Computed values

PBEsol on HSE06 geometries gives Ti on Zr's site next to a vacancy of O in monoclinic ZrO2 in P21/c (charge +1, spin 1/2, on the O site with 3 Zr at a mean 2.09 Å, about C1 symmetry, nucleus: O with 2 Zr at 2.00 to 2.12 Å and 1 Ti at 2.11 Å, 2.11 Å from the atom with the most spin) (remark: the sign means little, as η is near 1) a quadrupolar coupling constant χ of oxygen-17 of 1.54 MHz.